DFT results

With DFT-HSE06, we obtain for CuHgSiPS2 (P21) a formation enthalpy of -0.39 eV atom⁻¹.
Calculations on Mn3In2Cl8 (R-3m) with r2SCAN+rVV10 yield a largest atomic magnetic moment of 4.42 μB, a Js of 0.00 T and an energetic preference for ferromagnetism over the lowest-lying alternative ordering of -4 meV per magnetic atom.
With RPBE, we obtain for NiCu2Al3 (P-3m1) (slab: large) a DFT-RPBE adsorption energy E_ads of O of -0.52 eV.
Calculations on the (100) surface of La3InB (Pm-3m) with DFT-r2SCAN yield an E_surf of 0.72 J/m2.
With DFT-HSE06, we obtain for MgBe7Si8N16 (P1) a magnetic moment of 0.00 μB per atom.
Calculations on CuF2 (Fmm2) with HSE06+D3 yield a calculated electronic band gap of 5.09 eV.
With DFT-r2SCAN, we obtain for Ba2La2CuO3N2 (Immm) a volumetric mass density of 6.58 g/cm^3, a cohesive energy of 5.37 eV atom⁻¹ and a total density of states (TDOS) at EF of 0.091 per eV per atom.
With DFT-r2SCAN, we obtain for Cs5Cd4As2Te2Br3 (P4/mmm) a formation enthalpy of -1.16 eV atom⁻¹.
With DFT-r2SCAN, we obtain for Mn3Pd6Bi (C2/m) a largest atomic magnetic moment of 4.19 μB, a Js of 0.00 T, an unsigned degree of spin polarisation at EF of 0.00 % and an energetic preference for ferromagnetism over the lowest-lying alternative ordering of -133 meV per magnetic atom.
With GW (G0W0 from HSE06), we obtain for K6NiPtH2S4O12Cl4 (Cm) (start: HSE06) a calculated electronic band gap of 5.09 eV.
With RPBE, we obtain for the (10-11) surface of Ba2Pt3Ag8Cd6 (R-3m) a DFT-RPBE adsorption energy Ead of molecularly adsorbed CO2 of -0.50 eV.
With DFT-r2SCAN, we obtain for Ti2PtB2 (Cmmm) a volumetric mass density of 9.18 g/cm^3, a cohesive energy of 6.51 eV atom⁻¹ and a total density of states (TDOS) at EF of 0.459 per eV per atom.